First-principles data

copper (Cu), (110) slab, t_film = 13.9 Å by PET-OMAD-S (machine-learned potential) => surface energy per unit area 1.96 J m⁻² [measured: Cu (Fm-3m): mean surface energy 1.65 J/m²]
α-cesium chloride(110) surface [Pm3̄m, no. 221], t_film = 11.5 Å by TPSS => EA 0.77 eV
NiPtCoFe(110) surface [P4mm, no. 99], t_film = 3.7 Å by DFT-LDA => E_vac − EF 5.36 eV
4H-silicon carbide(101̄0) surface, hydrogen-terminated film, 10.7 Å thick by HSE => EA 2.06 eV
Nb₆AsP₅(010) surface [Imm2, no. 44], t_film = 5.0 Å by GGA-PBEsol => DOS near EF (about ±0.2 eV) 0.838 states/eV per atom
Bi4Sb2Te9 [C2/m] by MACE-MPA-0+D3(BJ) (machine-learned potential) => volume per atom 33.2 A^3/atom
ordered Si₀.₅Ge₂.₅N₄ [Cc, no. 9], neutral Ge vacancy (V_Ge) (site 5 of 5), 28-site supercell, all Δμ = 0 relative to the elemental phases by r²SCAN (remark: doubtful: it includes the strain energy of another functional's geometry) => defect formation energy 9.00 eV
KB3H3 [Fm-3m] by PBE+D3(BJ) => direction-averaged optical dielectric constant 2.903, n∞ (orientational average) 1.704, ne − no 0.000
SrBaS₂O₆ [Pm, no. 6] by DFT-LDA => lattice parameter a 4.473 Å, lattice parameter b 5.298 Å, c lattice constant 6.328 Å, β (conventional cell) 106.1 degrees
Ta₂NbV₂C₅(001) surface [Immm, no. 71], t_film = 7.7 Å by GGA-PBEsol => DOS near EF (about ±0.2 eV) 0.520 states/eV per atom
niobium tetratelluride (NbTe₄) [P4/mcc, no. 124], (110) slab, t_film = 13.8 Å by PET-MAD-S 1.6 (machine-learned potential) => surface energy per unit area 0.06 J m⁻²
corundum-type In2O3 [R-3c], (0001) surface, 9.7 Å film by HSE06@PBE => EA 4.86 eV [measured: In2O3 (Ia-3): electron affinity 4.5 eV]